Computed values

Crystal & Symmetry & System & Theory & Result \\
\hline
trigonal SnSi5C6 & P3m1, #156 & +3% axial strain in the [0001] direction & GGA-PBEsol & strain-induced change in total energy 14.58 meV per atom; uniaxial stress σ (positive in tension) 13.69 GPa \\
nickelskutterudite (NiAs3) & Im-3, #204 & - & GGA-PBE & electronic DOS in a window of about ±0.4 eV centered on the Fermi energy 0.495 states/eV per atom \\
defect chalcopyrite ZnGa2Se4 & - & - & GLLB-SC & hole conductivity effective mass (directional harmonic mean) 0.352 m_e \\
orthorhombic ordered Sn0.5Ge0.5O2 & Cmmm, #65 & -1.5% axial strain in the [001] direction & GW (G0W0 from PBE) & calculated lowest direct band-gap energy E_dir 2.726 eV \\